Calculated properties

ωB97M-V//ωB97X-D3(BJ) predicts that the gas-phase Br-loss channel [AsBr$_{2}$]⁺ → [AsBr]⁺ + Br (remark: not checked against measurements) has a ΔE$_{diss}$(0 K) of 2.80 eV.

PBEsol at r2SCAN's lattice predicts that N on Si's site next to Sn on Si's site in diamond cubic Si (Fd-3m) (charge 0, C3v symmetry) has a N–Si separation averaged over 3 neighbours of the defect's nitrogen atom (64-site supercell, single-k-point sampling) of 1.930 Å.

HSE06-D3(BJ)//r2SCAN+rVV10 predicts that the reaction N-H* + Si3H8 → N-SiH(SiH3)2* + H2 on a-Si$_{3}$N$_{4}$ surface bearing 4.3 NH$_{2}$ groups and 4.3 NH groups per nm² (lateral cell area: 1.16 nm²) (remark: not checked against measurements; its edge-sharing tetrahedra may be unusually reactive; one patch of a glass that a learned potential made; the slab has a lower form) has an adsorbed-product state energy with respect to the isolated reactants of -0.94 eV, an E(separated products) − E(separated reactants) of -0.83 eV and a desorption energy E$_{des}$ of the gas-phase product of 0.11 eV.

ωB97M-V/SMD//B3LYP-D4 with no outer waters predicts that the aqueous conversion of [TaO(OH)$_{3}$(H$_{2}$O)$_{2}$] and C$_{4}$H$_{7}$NO$_{4}$ into [Ta(C$_{4}$H$_{5}$NO$_{4}$)(OH)$_{3}$] with elimination of 3 H$_{2}$O (ligand, in any protonation state: L-aspartate) (remark: not checked against measurements, and ωB97M-V/SMD's mean absolute error on binding constants is 8.1 log units) has a logarithmic equilibrium constant log K at 25 °C of 10.2 and a Δ$_{r}$G⦵(25 °C) of -58.1 kJ/mol.

transition-state theory on rev-vdW-DF2//r2SCAN+rVV10 gives the reaction SiMe2(nOct)(NMe2) → C12H28NSi* + H* (by C-H scission; SiMe2(nOct)(NMe2) = (dimethylamino)dimethyl(octyl)silane) on bare Cu(111) (1.48 nm² cell, gas at 10 Pa) (remark: this method missed its lab check on sticking probabilities; assumes that the H is carried off; crowded by its periodic images) a log10 of the site-normalised net rate (s⁻¹) at 150 °C, parallel reactions not considered of -1.8, a log10 of the site-normalised net rate (s⁻¹) at 250 °C, parallel reactions not considered of -2.2, a log10 of the site-normalised net rate (s⁻¹) at 350 °C, parallel reactions not considered of -2.6 and a log10 of the site-normalised net rate (s⁻¹) at 450 °C, parallel reactions not considered of -2.8.

harmonic transition-state theory on r2SCAN+rVV10//rev-vdW-DF2 gives acac(ads) + H$_{2}$O(ads) → Hacac(ads) + OH(ads) on Ru(10$\bar{1}$1) (Hacac: acetylacetone (enol), acac: acetylacetonate) (remark: the same calculation in rev-vdW-DF2 missed its lab check on barriers; the saddle is mainly another motion than the bond's breaking) a common logarithm of the rate constant of the forward reaction in s⁻¹ per site, at 200 °C and unit coverages of 5.2, a common logarithm of the rate constant of the forward reaction in s⁻¹ per site, at 300 °C and unit coverages of 6.4, a common logarithm of the rate constant of the forward reaction in s⁻¹ per site, at 400 °C and unit coverages of 7.2 and a 300 °C reverse rate constant per site at unit coverages, log10(k/s⁻¹) of 8.0.

r2SCAN+rVV10 gives the (101) surface of tetragonal (P42/nmc) ZrO2 (indexed on the primitive cell, with water at a chemical potential of -1.0 eV from a free molecule's energy at 0 K, lowest termination found) (remark: this method missed its lab check) a surface energy of 1.11 J/m².

vdW-DF2 gives HF on an otherwise clean Ag(111) surface (associative (non-dissociative) adsorption at 0.87 nm⁻²) (remark: the same calculation in r2SCAN+rVV10 missed its lab check) a binding energy to the surface (negative if bound) of -0.14 eV.

r2SCAN-D4//ωB97X-D3(BJ) gives the gas-phase oxygen transfer Ir(acac) + N2O → IrO(acac) + N2 (acac: acetylacetonate) (remark: the same calculation in ωB97M-V missed its lab check on transition metals' reaction enthalpies; strong spin-orbit coupling is left out) an enthalpy of reaction at 298 K of -322.3 kJ/mol.

r2SCAN gives an In atom (bonded to 6 O; 2.46 Å from the defect) at interstitial H (charge +1; as a hydroxyl; nearest metals Ga at 2.3 Å, In at 2.5 Å, Ga at 2.5 Å, Zn at 2.6 Å and Ga at 2.7 Å) in amorphous InGaZnO4 (cooled at 270 K/ps) (remark: such values missed their lab check, which had only other elements; a learned potential made the glass) a ¹¹⁵In C_Q of -72 MHz and a quadrupole asymmetry parameter η of 0.26.

r2SCAN+rVV10 predicts that Si$_{2}$H$_{6}$ adsorbed on the W(110)(2×1)-O surface with O in threefold hollows at 1/2 ML (coverage 0.88 per nm², reacted: split into Si2H5 (on W) and H (on W), 1 Si-H bond opened) (remark: not checked against measurements; other products may be lower) has a reactive adsorption energy E$_{ads}$ vs. gas-phase adsorbate (more negative = stronger binding) of -2.29 eV.

r2SCAN predicts that a vacancy of O next to interstitial H in α-Al2O3 (R-3c) (charge -1) (remark: such values missed their lab check, which had only other elements) has an initial-state Al 2p core-level shift ΔE$_{B}$ with respect to the perfect crystal for the atom at 3.7 Å from the defect centre of -0.66 eV.

transition-state theory on optB88-vdW//r2SCAN+rVV10 predicts that the reaction Ru(EtCp)2 → C14H17Ru* + H* (by C-H scission; Ru(EtCp)2 = bis(ethylcyclopentadienyl)ruthenium) at a full inhibitor layer of aniline (bound by aniline → C6H6N* + ½ H2; 2.6 per nm²) on clean (110) surface of molybdenum (10 Pa gas pressure, 1.54 nm² cell) (remark: not checked against measurements; a product has no bond to the surface, and might desorb; an unconfirmed saddle; other bonds change too; with estimated vibrations) has a common logarithm of the rate coefficient for the reverse process (per second) at 250 °C of -1.6.

ωB97X-D3(BJ) gives gaseous Ti(N(CH3)2)Cl3 a dipole moment of 4.41 D.

r2SCAN molecular dynamics gives a PKA on the O sublattice of hafnium oxide (HfO$_{2}$) (monoclinic baddeleyite structure, axes a < b < c, β = 99°, bonded to 4 Hf, 192-atom cell at 0 K, kicked along [0.17 -1 0.28], 30° from pointing at a bonded neighbour, on a line that passes 1.1 Å from the Hf atom 1.9 Å ahead, one trajectory after a recoil of 35.7 eV) a ΔE$_{pot}$ at 315.08 fs (relative to the pristine crystal) of 17.52 eV and a ΔE$_{pot}$ at 468.82 fs (relative to the pristine crystal) of 13.61 eV.

r2SCAN+rVV10 on rescaled rev-vdW-DF2 geometries gives outward transport of chlorine atoms at the NiSi$_{2}$ (111) facet terminated by silicon (Cl areal density 2.0 nm⁻², from the energetically preferred site 2.58–5.16 Å below the surface to that in the top 2.58 Å) (remark: not checked against measurements; a whole plane shifted sideways, so it may depend on the slab's size) an overall classical barrier height (ZPE excluded) of 0.39 eV.

r2SCAN on r2SCAN+rVV10 geometries predicts that an O atom (in C10H12HfLaO3; bonded to Hf and La; accepting an H bond from O) of the adsorbed product of the step Hf-O-H* + LaCp3 → Hf-O-La(C5H5)2* + CpH (earlier: HfCl4 binds at O-H and loses Cl as HCl, then H2O replaces the grafted group's Cl with OH, releasing HCl (three times)) on α-cristobalite SiO2(101) with 4.9 single silanols per nm² (coverage 0.61 per nm²) (remark: the product may have lower forms) has a Bader charge on O in the ground state of -1.28 e, a Bader charge of O with the core hole (hole charge included) of -0.77 e and an adsorbate's uptake of Bader electrons in response to core ionisation (overstates the charge transfer) of 0.18.

r2SCAN predicts that H in an interstitial position in aluminum arsenide (AlAs) (charge +1, Cs but nearly C3v symmetry, local vibrational mode: the 5th highest of 6, a bend or wag of H across its bonds to As and Al, in a phonon gap) (remark: its lab check passed, but had no case like this) has a harmonic vibrational wavenumber of 263 cm⁻¹.

optB86b-vdW gives an α-In$_{2}$Se$_{3}$ bilayer whose upper layer (4-fold side up) shifts laterally from BaCcB to CbAaC over an AbBcA lower layer (4-fold side down) (out-of-plane pressure of 0.5 GPa, stacking labeled bottom to top, anions in uppercase) (remark: not checked against measurements; a layer's own planes slip at some shifts, so it may keep its form only by symmetry; sensitive to the choice of valence shells; a change to the β form may be easier than sliding) an interlayer sliding barrier of 30.17 meV per unit cell and a barrier height per unit area along the sliding path of 2.127 meV/Å^2.

HISS predicts that interstitial molecular N$_{2}$ in amorphous indium zinc oxide (In:Zn = 1:2) (for E$_{F}$ at the CB minimum and a reservoir of N$_{2}$ gas, at the edge of a void where it settles at charge 0 as undissociated N$_{2}$, one N having zero metal coordination and its partner attached to In at 2.45 Å) (remark: a learned potential made the glass; not checked against measurements; without dispersion; one site in one model) has a formation energy at charge 0 of 1.30 eV.

PBEsol + Boltzmann transport gives fcc Ir(111) with 3.9 × 10¹⁴ Cl atoms/cm², randomly deposited and annealed (averaged over 2 configurations, surface cell area 102 Å²) (remark: the same calculation in r2SCAN missed its lab check) a degree of diffuse electron scattering, 1 - p (0 when purely specular) of 0.886 and a thickness-normalized surface resistivity contribution, Δρ·t per surface, thick film of 5.21 μΩ cm nm.

transition-state theory with Eckart tunneling on PBE0-D3(BJ)//ωB97X-D3(BJ) gives the gas-phase silylation TaBr5 + SiHCl3 → Ta(SiCl3)Br4 + HBr (remark: not checked against measurements) a base-10 logarithm of the limiting high-pressure rate constant k$_{∞}$ in cm³ molecule⁻¹ s⁻¹ at 100 °C of -32.6, a base-10 logarithm of the limiting high-pressure rate constant k$_{∞}$ in cm³ molecule⁻¹ s⁻¹ at 200 °C of -29.0, a base-10 logarithm of the limiting high-pressure rate constant k$_{∞}$ in cm³ molecule⁻¹ s⁻¹ at 300 °C of -26.7 and a base-10 logarithm of the limiting high-pressure rate constant k$_{∞}$ in cm³ molecule⁻¹ s⁻¹ at 400 °C of -25.0.

HSE06//r2SCAN+rVV10 gives the removal of one surface atom as GaF3(g) on initially clean GaAs(110) with 8.9 adsorbed HF molecules per nm² (lateral cell area of 1.35 nm²) (remark: not checked against measurements; an upper bound) a ΔE$_{removal}$ at the most favorable site found, with any ligands drawn from the surface of 3.57 eV.

ωB97X-D3(BJ) gives gaseous CHBr⁺ (doublet, cation of: bromomethylene) a ZPE of 0.307 eV.

PBEsol gives the Te–vacancy pair moving on the Ge sublattice in Ge (path: the lowest for long-range travel, charge -2) a barrier height for migration of 1.02 eV.

r2SCAN predicts that a C vacancy near the interface of SiO$_{2}$ on the (0001) and (000-1) faces of 4H-SiC (1.3 Å from the SiO$_{2}$/4H-SiC(0001) interface (Si face, interface 1), on the SiC side, site bonded to 4 Si) (remark: one site in one model; shallow levels aren't counted; the defect moves or rebonds away from this site; includes a wider rearrangement of the stack) has a thermodynamically stable charge state with E$_{F}$ at the 4H-SiC valence band maximum of 2 e and a stable charge state for E$_{F}$ at the 4H-SiC conduction band minimum of -2 e.

r2SCAN-D4//ωB97X-D3(BJ) predicts that the gas-phase dissociative electron attachment e⁻ + MoOBr → MoBr + O⁻ (remark: not checked against measurements) has a 0 K thermochemical threshold energy of 4.75 eV.

transition-state theory on rev-vdW-DF2//r2SCAN+rVV10 (no better than guessing on published processes) predicts that the initial uptake of bis(ethylcyclopentadienyl)ruthenium after the inhibitor 3-hexyne (100 Pa; a full layer wherever it stays) on Cu(111) (bare) versus SiOCH, represented by methylated amorphous SiO$_{2}$ with 2.8 Si–CH$_{3}$ and 1.4 OH per nm² (precursor partial pressure 10 Pa) (remark: this method missed its lab check on sticking probabilities; first steps on ideal surfaces, not a film's selectivity; one patch of a glass that a learned potential made; the limits are for a further step that takes 1 s or no time; the slab may have a lower form; this approach missed its lab check on selectivity; uptake on Cu(111) is rough; uptake on SiOCH may be too high) has a lower limit of the common logarithm of the Cu(111)-to-SiOCH uptake-rate ratio at 150 °C of 12.1, a lower limit of the common logarithm of the Cu(111)-to-SiOCH uptake-rate ratio at 350 °C of 8.9, an orders of magnitude by which uptake on Cu(111) is faster than on SiOCH at 150 °C, upper limit of 17.2 and an orders of magnitude by which uptake on Cu(111) is faster than on SiOCH at 350 °C, upper limit of 10.4.

ωB97X-D3(BJ) gives gaseous CrO(OH)⁺ (triplet, cation of: hydroxooxochromium) a Hirshfeld charge on Cr of 1.20 e, a Hirshfeld atomic charge of the terminal O on the Cr centre of -0.16 e, a Hirshfeld charge of the hydroxo ligand of -0.05 e, a Hirshfeld spin population on the Cr atom of 2.23, a Hirshfeld spin density on the terminal O of the central Cr atom of -0.27 and an integrated spin density on the OH ligand (Hirshfeld partitioning) of 0.04.

r2SCAN predicts that SiGe (F-43m) with a substitutional antimony concentration of 1.5×10²¹ cm⁻³ (6.25% of the germanium sublattice) (chemically ordered alloy, periodic neutral impurities, r2SCAN lattice of the undoped host, spin-orbit coupling neglected) (remark: not checked against measurements) has a zone-folding-corrected Fermi velocity ratio v$_{F}$(doped)/v$_{F}$(undoped band) of 1, an unfolded spectral weight at the Fermi level of 96 %, a Sb character of the band at the Fermi surface of 8.0 % and a contribution of the replaced host atom to the band at the Fermi surface before doping of 3.2 %.

RPBE//r2SCAN+rVV10 predicts that the reaction Si(nPr)(OMe)3 → Si(nPr)(OMe)2* + OMe* (Si(nPr)(OMe)3 = trimethoxy(propyl)silane) on clean (100)-oriented TiN surface (lateral cell area: 1.16 nm²) (remark: r2SCAN+rVV10 missed its lab check on barriers; crowded by its periodic images) has a reaction barrier from the adsorbed state of 0.70 eV and an apparent barrier (transition state vs. separated reactants) of 1.16 eV.

RPBE//r2SCAN+rVV10 gives the reaction La* + THF(g) → La(THF)* at a top La atom (originally bonded to 9 F) on (0001) LaF$_{3}$ surface (lateral cell area of 1.33 nm²) (remark: not checked against measurements) a reaction energy of ligand uptake of -0.07 eV.